Task: estimate the r2SCAN result for Zr5Co2Bi in I4/mcm.
Answer: mean Zr Bader volume 17.4 Å³, mean Co Bader volume 21.1 Å³ and mean Bi Bader volume 35.1 Å³

Q: What does r2SCAN give for the La-Mg-Sn compound La$_{2}$Mg$_{3}$Sn$_{2}$ in C2/m?
A: The mean La Bader volume is 27.8 Å³, the mean Mg Bader volume is 12.1 Å³ and the mean Sn Bader volume is 47.8 Å³.

Q: What does r2SCAN give for Cr$_{3}$Rh$_{4}$Si (chromium rhodium silicide) in I4/mmm?
A: The mean Cr Bader volume is 10.2 Å³, the mean Rh Bader volume is 16.4 Å³ and the mean Si Bader volume is 10.9 Å³.

Task: estimate the r2SCAN result for Rb4SiO4 in C2/c.
Answer: mean Rb Bader volume 25.9 Å³, mean Si Bader volume 3.0 Å³ and mean O Bader volume 18.4 Å³

Q: What does r2SCAN+U give for Cu$_{4}$W$_{3}$MoO$_{16}$ (copper tungsten molybdenum oxide) in P1?
A: The mean Cu Bader volume is 9.2 Å³, the mean W Bader volume is 8.9 Å³, the mean Mo Bader volume is 8.8 Å³ and the mean O Bader volume is 12.2 Å³.

Q: What does r2SCAN give for YScS in P3m1?
A: The mean Y Bader volume is 23.3 Å³, the mean Sc Bader volume is 21.2 Å³ and the mean S Bader volume is 25.7 Å³.

Task: estimate the r2SCAN result for Mn$_{4}$P$_{3}$ (manganese phosphide) in C2/m.
Answer: mean Mn Bader volume 10.5 Å³ and mean P Bader volume 17.7 Å³

Task: estimate the r2SCAN result for the Cr-Pd-Sn compound CrPd$_{15}$Sn$_{4}$ in P4/mmm.
Answer: mean Cr Bader volume 11.0 Å³, mean Pd Bader volume 16.2 Å³ and mean Sn Bader volume 15.4 Å³

Task: estimate the r2SCAN result for the Sr-Pd-In compound SrPd$_{4}$In$_{8}$ in I4/mmm.
Answer: mean Sr Bader volume 19.2 Å³, mean Pd Bader volume 20.3 Å³ and mean In Bader volume 21.3 Å³

Q: What does r2SCAN give for the Mg-Hf-Zr compound MgHfZr$_{6}$ in P4/mmm?
A: The mean Mg Bader volume is 7.0 Å³, the mean Hf Bader volume is 25.5 Å³ and the mean Zr Bader volume is 25.1 Å³.

Task: estimate the r2SCAN result for the Hf-Zr-Ti compound Hf$_{2}$Zr$_{8}$Ti in C2/m.
Answer: mean Hf Bader volume 23.3 Å³, mean Zr Bader volume 23.1 Å³ and mean Ti Bader volume 18.6 Å³

Q: What does r2SCAN+U give for Rb$_{2}$AcNp$_{2}$O$_{7}$ (rubidium actinium neptunium oxide) in P2$_{1}$?
A: The mean Rb Bader volume is 27.1 Å³, the mean Ac Bader volume is 21.2 Å³, the mean Np Bader volume is 16.2 Å³ and the mean O Bader volume is 15.9 Å³.

Q: What does r2SCAN give for Hf$_{3}$Al$_{3}$C (hafnium aluminum carbide) in Fd$\bar{3}$m?
A: The mean Hf Bader volume is 15.0 Å³, the mean Al Bader volume is 18.7 Å³ and the mean C Bader volume is 13.8 Å³.

Q: What does r2SCAN give for SrCuGa2 in Cmcm?
A: The mean Sr Bader volume is 20.2 Å³, the mean Cu Bader volume is 17.2 Å³ and the mean Ga Bader volume is 23.1 Å³.

Task: estimate the r2SCAN+rVV10 result for Bi3O4F in C2/m.
Answer: mean Bi Bader volume 19.0 Å³, mean O Bader volume 14.6 Å³ and mean F Bader volume 14.8 Å³

Q: What does r2SCAN give for CmRuCu in Imma?
A: The average Bader volume of Cm is 18.9 Å³, the mean Ru Bader volume is 18.6 Å³ and the mean Cu Bader volume is 14.0 Å³.